According to hybrid DFT (HSE06), Mg on Y's site in YAG (Y3Al5O12) [Ia-3d] (remark: a charge may not be stable; the host's gap may be too narrow; not checked against measurements) has an E(0/-1) - E<sub>VBM</sub> of 0.98 eV and an E<sub>CBM</sub> - E(0/-1) of 5.31 eV.

At the G0W0@r2SCAN + r2SCAN relaxation energies level, interstitial W in alpha-Al2O3 [R-3c] (remark: a lower state may be missing; spin-orbit coupling matters here, and is left out; less sure for a partly filled d or f shell; the host's gap may be too narrow; not converged with the cell's size; not checked against measurements) shows an E(+1/0) - E<sub>VBM</sub> of 7.04 eV and an E(0/-2) - E<sub>VBM</sub> of 8.12 eV.

At the HISS level, the silicon-vacancy pair (Si<sub>Ga</sub>–V<sub>N</sub>) in wurtzite GaN (total magnetic moment 0 μB for q = +2 and 1 μB for q = +1) (remark: the pair isn't bound at some charges; this method missed its lab check) shows an E(+2/+1) - E<sub>VBM</sub> of 2.74 eV and an E<sub>CBM</sub> - E(+2/+1) of 1.32 eV.

According to DD-RSH-CAM, interstitial iron in β-Ga<sub>2</sub>O<sub>3</sub> (remark: a lower state may be missing; less sure for a partly filled d or f shell; the carriers may be the host's own; a charge may not be stable; the host's gap may be too wide; this method missed its lab check) has an E(+4/+3) - E<sub>VBM</sub> of 0.83 eV and an E<sub>CBM</sub> - E(+4/+3) of 4.91 eV.